rev-vdW-DF2 run on TaNbN2 (Imm2) (remark: doubtful: it includes the strain energy of another functional's geometry) finished: heat of formation = -1.36 eV/atom